[r²SCAN] Li4GaGe (space group Amm2, no. 38): net magnetization = 0.00 μ_B/atom
[r²SCAN] Mn7Os3 (space group P21, no. 4): net magnetization = 0.00 μ_B/atom